Calculated properties

IrPTe (Pbca) was studied in the study of doping limits (r²SCAN, against HSE06's band edges), where its n-type doping limit below the CBM equals 0.00 eV, its p-type doping limit relative to the valence band maximum equals 0.27 eV and its min(n-type doping limit below CBM, p-type doping limit above VBM) equals 0.00 eV. Within the study of doping limits (r²SCAN+rVV10, against HSE06's band edges), CuInSiTe4 (I-4) is found to have an n-type doping limit below the CBM of 0.94 eV, a p-type doping limit relative to the valence band maximum of 0.26 eV and a min(n-type doping limit below CBM, p-type doping limit above VBM) of 0.26 eV. Within the study of doping limits (r²SCAN+rVV10, against HSE06's band edges), PbBi2Te4 (R-3m) is found to have an n-type doping limit below the CBM of 0.25 eV and a p-type doping limit relative to the valence band maximum of 0.15 eV. TmPaO4 (P4/mmm) was studied in the study of doping limits (r²SCAN, against HSE06's band edges), where its n-type doping limit below the CBM equals -0.17 eV and its p-type doping limit relative to the valence band maximum equals 1.49 eV. Within the study of doping limits (r²SCAN+rVV10, against HSE06's band edges), DySbTe3 (R3m) is found to have an n-type doping limit below the CBM of 0.50 eV and a p-type doping limit relative to the valence band maximum of -0.26 eV. Cu2InAlSe4 (I-4) was studied in the study of doping limits (r²SCAN+rVV10, against HSE06's band edges), where its n-type doping limit below the CBM equals 0.47 eV and its p-type doping limit relative to the valence band maximum equals -0.16 eV. ordered Hg0.25Zn0.75Te (Pmn21) was studied in the study of doping limits (r²SCAN+rVV10, against HSE06's band edges), where its n-type doping limit below the CBM equals 0.47 eV and its p-type doping limit relative to the valence band maximum equals -0.58 eV. BeZnSi2P4 (I-4) was studied in the study of doping limits (r²SCAN, against HSE06's band edges), where its n-type doping limit below the CBM equals -0.11 eV and its p-type doping limit relative to the valence band maximum equals 0.10 eV. orthorhombic BeSiN2 (Pna21) was studied in the study of doping limits (r²SCAN, against HSE06's band edges), where its n-type doping limit below the CBM equals 1.74 eV and its p-type doping limit relative to the valence band maximum equals 1.60 eV. ordered AgIn0.5Ga0.5Se2 (I-4) was studied in the study of doping limits (r²SCAN, against HSE06's band edges), where its n-type doping limit below the CBM equals -0.029 eV and its p-type doping limit relative to the valence band maximum equals -0.03 eV. Al2GeSe (I-42d) was studied in the study of doping limits (r²SCAN+rVV10, against HSE06's band edges), where its n-type doping limit below the CBM equals 0.24 eV, its p-type doping limit relative to the valence band maximum equals 0.36 eV and its min(n-type doping limit below CBM, p-type doping limit above VBM) equals 0.24 eV. Within the study of doping limits (r²SCAN+rVV10, against HSE06's band edges), Pb2Bi2Se5 (P-3m1) is found to have an n-type doping limit below the CBM of 0.04 eV and a p-type doping limit relative to the valence band maximum of 0.26 eV. AgCdInSe3 (Cm) was studied in the study of doping limits (r²SCAN+rVV10, against HSE06's band edges), where its n-type doping limit below the CBM equals -0.22 eV, its p-type doping limit relative to the valence band maximum equals 0.21 eV and its larger of the doping-limit offsets EC − E_lim(n) and E_lim(p) − EV equals 0.21 eV. Within the study of doping limits (r²SCAN, against HSE06's band edges), zinc-blende BeTe is found to have an n-type doping limit below the CBM of 0.63 eV and a p-type doping limit relative to the valence band maximum of -0.96 eV. Within the study of doping limits (r²SCAN+rVV10, against HSE06's band edges), skutterudite Sn3Ir2Se3 (R-3) is found to have an n-type doping limit below the CBM of 0.45 eV and a p-type doping limit relative to the valence band maximum of -0.79 eV. Within the study of doping limits (r²SCAN+rVV10, against HSE06's band edges), Ag2HgSiTe3S (Cm) is found to have an n-type doping limit below the CBM of 0.46 eV and a p-type doping limit relative to the valence band maximum of 0.04 eV.